Computed values

Al7P2As3Sb2 [R3m] by TM (remark: doubtful: it includes the strain energy of another functional's geometry) => heat of formation -0.28 eV per atom
ordered Sn4BiAs0.5P1.5 [Pm, no. 6] by r²SCAN => heat of formation 0.08 eV per atom
cubic perovskite YbKF3 [Pm-3m, no. 221] by r²SCAN+rVV10 => heat of formation -4.01 eV per atom
BiScCa2O6 [Fm-3m, no. 225] by LDA (remark: doubtful: it includes the strain energy of another functional's geometry) => heat of formation -2.62 eV per atom